First-principles data

| crystal | symmetry | case | functional | remark | result |
|---|---|---|---|---|---|
| F6 Os1 Rb2 | P-3m1 | - | GGA-PBEsol | - | electronic DOS in a window of about ±0.4 eV centered on the Fermi energy 0.458 states/eV per atom; spin polarization near the Fermi level -99.41 %; largest single-site spin moment (m_max) 1.143 Bohr magnetons |
| Ba1 Bi4 Ca1 Mn4 | Pm | - | optB88-vdW | not the ground state | electronic DOS in a window of about ±0.4 eV centered on the Fermi energy 0.743 states/eV per atom; spin polarization near the Fermi level -20.18 %; largest single-site spin moment (m_max) 3.832 Bohr magnetons |
| CsLiHgF6 | P312 | neutral Li interstitial, 27-atom cell | optB88-vdW | doubtful: the cells may differ in a second way, such as a distortion that only some of them made, so their differences needn't come from the stated change | electronic DOS in a window of about ±0.4 eV centered on the Fermi energy 0.425 states/eV per atom |
| D022 TiAl3 | I4/mmm | Sb_Al defect (site 1 of 2), substituted fraction x = 1/27 | BEEF-vdW | - | electronic DOS in a window of about ±0.4 eV centered on the Fermi energy 0.405 states/eV per atom |
| In3 Pd1 Pt12 | P4/mmm | - | GGA-PBEsol | - | electronic DOS in a window of about ±0.4 eV centered on the Fermi energy 0.825 states/eV per atom |
| As2 Ni1 Tb2 | P63/mmc | - | r²SCAN | - | electronic DOS in a window of about ±0.4 eV centered on the Fermi energy 0.512 states/eV per atom; spin polarization near the Fermi level -43.84 %; largest single-site spin moment (m_max) 5.981 Bohr magnetons |
| La2Ni4AlP3 | P-4m2 | Hg substituting for Al, 1 in 4 | r2SCAN+rVV10+SOC | - | electronic DOS in a window of about ±0.4 eV centered on the Fermi energy 0.546 states/eV per atom |
| As2 Mg1 Pd5 Y1 | P4/mmm | - | r²SCAN | - | electronic DOS in a window of about ±0.4 eV centered on the Fermi energy 0.292 states/eV per atom; G_VRH 32.84 GPa; Hill Young's modulus EH 90.87 GPa; c11 192.3 GPa; c12 65.72 GPa; c13 123.3 GPa |
| Au10Zn2Bi | P-1 | - | HSE | - | electronic DOS in a window of about ±0.4 eV centered on the Fermi energy 0.283 states/eV per atom |
| TiNbGaC | P-6m2 | - | r2SCAN+SOC | - | electronic DOS in a window of about ±0.4 eV centered on the Fermi energy 0.312 states/eV per atom |
| B2 PdAl | Pm-3m | Li substituting for Al, 1 in 16 | r²SCAN | - | electronic DOS in a window of about ±0.4 eV centered on the Fermi energy 0.307 states/eV per atom |
| NiGa5 | I4/mcm | - | HISS | doubtful | electronic DOS in a window of about ±0.4 eV centered on the Fermi energy 0.188 states/eV per atom |
| Al1 As1 C2 Nb4 | P-6m2 | As_Nb (q = 0) defect (site 2 of 2), cell size N_atoms = 32 | HSE | - | electronic DOS in a window of about ±0.4 eV centered on the Fermi energy 0.313 states/eV per atom |
| Pt1 Te1 | R-3m | Se_Te defect, substituted fraction x = 1/26 | rVV10 | - | electronic DOS in a window of about ±0.4 eV centered on the Fermi energy 0.488 states/eV per atom |
| Ag6 Ba2 Sr1 | P6/mmm | Pb_Ag defect, doped with 16.7% lead | SCAN | - | electronic DOS in a window of about ±0.4 eV centered on the Fermi energy 0.544 states/eV per atom |
| Al6 Mn1 | Cmcm | Au_Al defect (site 1 of 3), substituted fraction x = 1/24 | GGA-PBEsol | - | electronic DOS in a window of about ±0.4 eV centered on the Fermi energy 0.427 states/eV per atom |